DFT results

formula & space group & method & remark & energy of mixing from Mg2CoZn3 and Mg2CoCu3 in the R-3m structure [meV/atom] \\
\hline
Mg2CoZn2Cu & C2/m & WC & doubtful: it includes the strain energy of another functional's geometry & -27.94 \\